compound, symmetry, functional, density of electronic states g(E) within roughly 0.2 eV on either side of the Fermi level [states/eV per atom]
Al6MoTi, Cmmm, DFT (PBEsol), 0.260